At the PBEsol ΔSCF on r2SCAN+rVV10 geometries level, a Mo atom (in Cl2Mo; bonded to 2 Cl, and to 4 W of the surface) of reacted MoCl5 (split into Cl2Mo (on W) and 3 × Cl (on W)) on bare W(110) surface (surface coverage 0.88 nm⁻²) (remark: not checked against measurements; other products may be lower; less sure for a transition metal in a compound) shows a Mo 3d5/2 core-level shift vs. Mo bonded to 6 C in gaseous molybdenum hexacarbonyl (adsorbate-free surface work function added) of -2.33 eV. At the HSE06 ΔSCF on r2SCAN+rVV10 geometries level, a Mo atom (bonded to 6 C) of intact adsorbed Mo(CO)6 on surface-hydroxylated m-HfO2(-111) (2.3 OH_t and 2.3 OH_br per nm²) (surface coverage 0.76 nm⁻²) (remark: not checked against measurements; a bond of the surface opens; less sure for a transition metal in a compound) shows a core-level Mo 3d5/2 binding-energy shift (relative to Mo bonded to 6 C in gaseous hexacarbonylmolybdenum) of -1.53 eV.